Simulation summary

PBEsol on HSE06 bands + spin-orbit coupling run on Mg3NSb (Pm-3m), +1.6% biaxial strain in the (001) plane finished: isotropically averaged electron mobility μe at room temperature = 404.7 cm²/(V s), electron mobility at room temperature averaged over directions in the strained plane = 385.8 cm²/(V s), μn (300 K, normal to strain plane) = 442.4 cm²/(V s), Tr(μh)/3 at room temperature = 228.7 cm²/(V s), average hole mobility in the strained plane at room temperature = 148.1 cm²/(V s), hole mobility perpendicular to the strained plane at room temperature = 389.9 cm²/(V s)
PBEsol run on Ni₄AuIn₃ (#123) finished: volume per atom = 14.5 A^3/atom
PBEsol run on Ti₃MnFe₂ (#123), P = 8 GPa finished: magnetic moment = 0.04 μB/atom
CAM-B3LYP run on stannite silver zinc tin sulfide, +1.5% equibiaxial strain in (001) finished: minimum optical phonon frequency ω_min at the Γ point (imaginary modes negative) = 55.75 cm-1
PBEsol run on Rh₂NiCu₄ (#139), constrained to the Rh₂NiZn₄ lattice finished: magnetic moment = 0.18 μB/atom
PBEsol run on HfTi₂Hg₃ (#123) finished: volume per atom = 18.8 A^3/atom
HISS+SOC run on ZnInGaSnN₄ (#6) finished: volume per atom = 13.1 A^3/atom
r2SCAN+SOC run on ordered Sn₀.₅Ge₂.₅N₄ (#216), +1.6% equibiaxial strain in (001) finished: theoretical bandgap energy = 1.98 eV
PBEsol run on LaGe₅ (#71), +2.25% equibiaxial strain in (100) finished: density of states N(E) averaged over approximately EF ± 0.2 eV = 0.439 states/eV per atom, energy difference ΔE with respect to the unstrained lattice = 8.552 meV atom⁻¹, ⟨σ∥⟩ (tension positive) = 2.913 GPa
PBEsol run on half-Heusler TiPtGe (#216), +3% equibiaxial strain in (110) finished: minimum optical phonon frequency ω_min at the Γ point (imaginary modes negative) = 178.7 cm-1, average ε∞ = 20.23, long-wavelength index of refraction (isotropic average) = 4.498
r2SCAN run on MgLu₂HfO₆ (#148) finished: volume per atom = 12.5 A^3/atom
PET-OMat-S (machine-learned potential) run on CoPd₂Ni₃As₃ (#38) finished: compression modulus = 155 GPa
PBEsol+D3 run on AgSCO₃F₃ (#148) finished: theoretical bandgap energy = 2.71 eV
mTASK run on SrSnHgO₂Br₂ (#8) finished: theoretical bandgap energy = 3.27 eV
MACE-MPA-0 (machine-learned potential) run on HgMoO4 (C2/c), +2.4% biaxial strain in the (100) plane, other dimensions held finished: energy difference ΔE with respect to the unstrained lattice = 5.163 meV atom⁻¹, ⟨σ∥⟩ (tension positive) = 2.144 GPa
AM05 run on CsNaLiF₃ (#107) (remark: doubtful: the cell and its end members may not have kept one structure) finished: CsNa₂F₃–CsLi₂F₃ mixing energy (Immm endmembers as reference) = 13.06 meV atom⁻¹
PBEsol run on HgTl₂PbCl₄ (#12), -1% equibiaxial strain in (100) finished: volume per atom = 29.4 A^3/atom
LDA run on YMn₂SiP (#107) (remark: doubtful: it includes the strain energy of another functional's geometry) finished: enthalpy of formation = -0.81 eV atom⁻¹
optB86b-vdW run on ordered In₀.₄Sc₀.₄Al₀.₂N (#160) (remark: doubtful: it includes the strain energy of another functional's geometry) finished: enthalpy of formation = -1.03 eV atom⁻¹
HISS run on Bi₂In₂S (#166) finished: theoretical bandgap energy = 0.00 eV
PBEsol run on TaNi₆Sn (#123), biaxially strained by +2% in the (110) plane, cell otherwise fixed (remark: without LO-TO splitting) finished: highest Γ-point phonon frequency = 241 cm-1
HSE06 run on BaSrAg2P2 (P-3m1) (remark: without LO-TO splitting) finished: highest Γ-point phonon frequency = 231 cm-1
PBEsol run on ordered InAl₀.₅Ga₀.₅BP₃ (#1) finished: volume per atom = 18.3 A^3/atom
LDA run on SrGe2Te3 (P-3m1) finished: theoretical lowest direct band-gap energy E_dir = 1.073 eV